compound	symmetry	method	formation enthalpy [eV per atom]
orthorhombic Al6VTa	Cmmm	DFT (PBE)	-0.30